First-principles data

HSE06 ΔSCF on r2SCAN+rVV10 geometries run on fluorine-terminated m-HfO2(001) with a bridging F density of 7.6 nm⁻², surface F atom (bonded to 2 Hf, and to Hf of the adsorbate; 0.1 Å above the adsorbate-free surface's top heavy atom) beside intact adsorbed Hf(NMe2)4, coverage 0.95 per nm² (remark: its lab check passed, but had no case like this; one of several forms of this termination; the surface is metastable, as it has a lower form) finished: F 1s binding energy (referenced to the vacuum level of the adsorbate-free surface, calibrated to one measured line) = 691.35 eV
PBE0-D3(BJ)//ωB97X-D3(BJ) run on the gas-phase ligand exchange Rh(acac)(cod) + BCl3 → Rh(cod)Cl + BCl2OC(CH3)(CHC(CH3)(O)), acac: acetylacetonate, cod: 1,5-cyclooctadiene (remark: not checked against measurements) finished: ΔH_rxn at 298 K = -50.4 kJ mol⁻¹
optB88-vdW//rev-vdW-DF2 run on reaction MoH2Cp2* → MoH2(cyclo[CCHCHCHCH])(Cp)* + H* on Si-terminated tetragonal MoSi2(112) precovered with 6.1 Cl per nm², 1.65 nm² cell (remark: the same calculation in rev-vdW-DF2 missed its lab check on clean surfaces' barriers; the surface itself rearranges; the layer rearranges into a higher form than its reference, and a lower one may exist; the search may have missed a lower arrangement of the layer; may include a further rebuilding of the surface) finished: E_TS relative to the gas-phase reactant = 0.85 eV
PBEsol on HSE06 geometries run on monoclinic ZrO2 (P21/c), Al on Zr's site next to Al on Zr's site, charge -1, spin 1/2, about C1 symmetry, nucleus: O with 1 Al at 1.96 Å and 2 Zr at 2.02 to 2.04 Å, 2.54 Å from the atom with the most spin (remark: this charge is never the stable one) finished: a_iso(¹⁷O) = -4.45 MHz, electron–nuclear dipolar coupling constant T for ¹⁷O (A∥ = A_iso + 2T) = -7.91 MHz, ¹⁷O quadrupolar coupling constant C_Q = -0.57 MHz, Voronoi atomic spin population ρ = 0.049 electrons
binary-encounter-Bethe (BEB) theory on G0W0 levels//ωB97X-D3(BJ) run on gaseous CFBr3, name: tribromofluoromethane (remark: this method missed its lab check) finished: peak electron-impact TICS = 14.8 Å²
RPBE//r2SCAN+rVV10 run on otherwise bare InP(110), reaction SH* → S* + H* (decomposition of an adsorbed fragment; the group's H moves to a surface P atom that is three or more bonds from its site, and its S atom bonds to a surface In atom that is two bonds from its site) at two bonded surface atoms (In-SH and P-H), 1.47 nm² cell (remark: r2SCAN+rVV10 missed its lab check on barriers) finished: E_a (relative to the path's starting point) = 0.61 eV, reverse activation barrier, largest minimum-to-saddle rise = 0.05 eV
DFT-HSE06 run on regular Si-O bond near the interface of Si4O5N2 on Si(001), 1.4 Å into the amorphous Si4O5N2 from interface 1, total charge 0, reaction: among the atoms of Si-O + HF, a step that breaks F-H and forms Si-F and O-H (remark: one path at one site in one model; a more direct path may be much lower; not checked against measurements) finished: transition-state energy relative to the isolated neutral site and gas-phase HF = 1.53 eV
harmonic transition-state theory on optB88-vdW//rev-vdW-DF2 run on reaction Ti(N(CH3)2)2Cl2* → Ti(N(CH3)2)2Cl* + Cl* on Al-terminated Al3Ti(110) precovered with 2.9 N(CH3)2 per nm², 1.4 nm² cell (remark: the same calculation in rev-vdW-DF2 missed its lab check on clean surfaces' barriers; the layer rearranges into a higher form than its reference, and a lower one may exist; the barrier may be too high, as the path starts above the reactants' lowest state; the program warned about an electronic state; may be too fast, as any rise to the separated fragments isn't counted) finished: log10(k_f/s⁻¹) at 200 °C = 5.5, log10(k_f/s⁻¹) at 300 °C = 6.6, log10(k_f/s⁻¹) at 400 °C = 7.4
DFT-r2SCAN run on 4H-SiC (P63mc), As on Si's site next to B on C's site, in its lowest form at each charge (remark: not checked against measurements) finished: relaxation volume ΔV_rel of the 0 charge state = 6.9 Å^3, slope of the defect formation energy versus biaxial strain in the (001) plane (tensile positive) for charge state 0 = -175 meV/%, strain derivative of the defect formation energy for uniaxial stress along [100] (tensile strain positive), charge state 0, minimum over defect orientations = -74 meV/%, highest slope of formation energy vs. tensile strain among defect orientations, uniaxial stress along [100], charge 0 = -68 meV/%
PBEsol on HSE06 geometries run on gallium(III) arsenide, Pt_Ga, charge -2, spin 1/2, about Cs symmetry, nucleus: Pt with 4 As at 2.41 to 2.42 Å, part of the defect and with the most spin finished: Voronoi atomic spin population ρ = 0.329 electrons
HSE06-D3(BJ)//r2SCAN+rVV10 with a ωB97M-V cluster correction run on a-SiO2 with a surface Si-CH3 concentration of 4.1 × 10¹⁴ cm⁻², etch step (*O)2Si(CH3)2 + HF(g) + HF(g) → (*O)SiF(CH3)2 + *OH + HF(g) (HF breaking the Si-O back bond, with a second HF as the proton's relay), at the Si that starts bonded to O at 1.64, O at 1.65, C at 1.84 and C at 1.85 Å, whose 1.65 Å bond breaks, 1.45 nm² cell (remark: r2SCAN+rVV10 missed its lab check on barriers; may include the release of crowding strain; one patch of a glass that a learned potential made; one site of one small amorphous model) finished: energy of the transition state with respect to the infinitely separated reactants = 0.25 eV
DFT-PBEsol run on Ru2Al3 (I4/mmm), randomly placed interstitial C atoms, 6.0 per 100 lattice sites finished: electronic density of states at the Fermi energy, N(E_F) = 0.30 states/(eV atom)
r2SCAN+rVV10 run on Mo(110) with no preadsorbed species, band of the umbrella of CH3 bonded to C (mixed with the antisymmetric deformation of CH3 bonded to C; the higher in wavenumber of 2 such; one mode per cell) at the reacting site before the step Et* → CH2=CH2* + H* (earlier: Et is adsorbed alone), 1.1 nm² cell finished: share of the assigned vibration in the band = 47 %
DFT-PBEsol run on Co (Fm-3m), in shear on (111) along [1-10], other stresses relaxed finished: lowest Christoffel eigenvalue ρv² over all propagation directions at 12.2% shear strain = 21.8 GPa
LC-ωPBE-D3(BJ)/SMD//B3LYP-D4 run on HCl-induced Ge–Cl bond rupture in Ge(OH)3-Cl in aqueous media, 3 further explicit waters, etchant at 1 mol/L, its parts already together, associative path (remark: this method missed its lab check; the change with temperature is unreliable) finished: log10 k (Eyring, per bond, k in s⁻¹, 80 °C, 1 M preassociated etchant) = 6.9
PBE0-D3(BJ)/SMD//B3LYP-D4 run on aqueous-phase scission of the Si-O linkage by HF in the Si(CH3)F2-OSiH3 cluster representing a low-κ SiCOH dielectric, 3 further explicit waters, etchant at 1 mol/L, associative path (remark: this method missed its lab check) finished: ΔG(separated reactants → product complex) at 25 °C = 35.7 kJ mol⁻¹